Calculated properties

With DFT-PBEsol, we obtain for the band of the rock of CH3 bonded to C (mixed with the N-C stretch of CH3 bonded to N; the lower in wavenumber of 2 such; one mode per cell) at the reacting site after the step Si-H* + Hf(NEtMe)4 → Si-NEtMe* + HfH(NEtMe)3 on H-saturated Si(100)-2×1 (two H per dimer, one on each Si) (1.2 nm² cell) (remark: the product may have lower forms) a harmonic vibrational wavenumber ν̃ of 1000 1/cm.

With r²SCAN+rVV10, we obtain for a loss peak (mostly the O-H stretch of hydrogen-bonded OH bonded to Si) in the infrared difference spectrum (after less before, reacting groups only, field normal to the surface, 20 cm-1 line width) of the step Hf-O-H* + SiH3(NiPr2) → Hf-O-SiH3* + HNiPr2 (earlier: HfCl4 binds at O-H and loses Cl as HCl, then H2O replaces the grafted group's Cl with OH, releasing HCl (three times)) on low-cristobalite SiO2(101) (single-silanol coverage: 4.9 nm⁻²) (1.6 nm² cell) (remark: such values missed their lab check in r2SCAN+rVV10; the product may have lower forms) a harmonic vibrational wavenumber ν̃ of 3357 1/cm.